crystal & symmetry & system & method & remark & surface formation energy [J/m2] \\
\hline
(110)-oriented tetragonal AlAsO4 surface & I-4 & - & DFT-r2SCAN & may be polar & 1.4 \\
RbNaPbO3 & P21/m & (21-1) surface & r2SCAN+rVV10 & - & 0.5 \\
BaCuSn2 & Cmcm & (150) surface & DFT-r2SCAN & - & 0.6 \\
Rh2MnSb & I4/mmm & (112) surface & DFT-r2SCAN & - & 1.1 \\
(0001)-oriented trigonal SbTeBr surface & P3m1 & - & r2SCAN+rVV10 & - & 0.2 \\
(110)-oriented orthorhombic Sn4AuRb3 surface & Pmmn & - & DFT-r2SCAN & - & 0.2 \\
Tb2W2C3 & C2/m & (20-1) surface & DFT-r2SCAN & - & 2.1 \\
(021)-oriented orthorhombic CoFeB surface & Fmmm & - & DFT-r2SCAN & - & 2.8 \\